Simulation summary

- rhombohedral ZnInGaO4 (R3m, rhombohedral), point defect Sb_Ga, ordered structure, neutral defects at 1 × 10²⁰ cm⁻³, 300 K, RTA: r2SCAN + T-matrix and Boltzmann transport (remark: this method missed its lab check; the real, disordered material conducts heat much less well; rough, as an atom is too loosely held to be harmonic) MFP at the 50% point of the phonon thermal conductivity accumulation function 54 nm